Crystal, Space group, Case, Theory, Remark, Typical distance from Si to the nearest Si [Å], Typical distance from Si to the nearest Ca [Å], Typical distance from Ca to the nearest Ca [Å]
Ca1 Si1, Cmcm, "randomly placed Ca atoms on Si sites, c = 6.2/100 per lattice site, or 12% relative to Si sites only", DFT (PBEsol), many defects may have changed form on relaxing, 2.45, 2.97, 3.38